{"formula": "Mg₃O₆W", "sg": "P2₁/c, No. 14", "xc": "r2SCAN+U", "bulk modulus [GPa]": 153}
{"formula": "Ba₂BiH₂", "sg": "I4/mmm, No. 139", "xc": "r2SCAN+rVV10", "bulk modulus [GPa]": 31}
{"formula": "FeGe₇Mn₈N₁₆", "sg": "I-4, No. 82", "xc": "r2SCAN", "bulk modulus [GPa]": 165}
{"formula": "Co₄FeGe₂Ti", "sg": "I4₁/amd, No. 141", "xc": "r2SCAN", "bulk modulus [GPa]": 202}